Simulation summary

Na1 Se2 Tl1 (space group R-3m) by DFT-HSE06 -> theoretical smallest direct gap 0.926 eV
K1 Na2 O4 P1 (space group I-42m) by DFT-HSE06 -> theoretical smallest direct gap 6.269 eV, mh* (harmonic average over directions) 4.510 m₀